First-principles data

Q: What does HSE06 hybrid DFT give for the LaInF6(2 1 0) surface (No. 225) (outermost layer F, subsurface F, F, LaInF2 and F, from the bulk band edges)?
A: The ionization energy is 11.82 eV.

Q: What does HSE06 hybrid DFT give for La on Hf's site next to La on Hf's site in HfSiO4 (I41/amd)?
A: The transition level above valence band (+1/0) is 0.30 eV, the transition level below conduction band (+1/0) is 6.94 eV, the transition level above valence band (0/-1) is 0.48 eV, the transition level below conduction band (0/-1) is 6.76 eV, the transition level above valence band (-1/-2) is 0.82 eV and the transition level below conduction band (-1/-2) is 6.42 eV.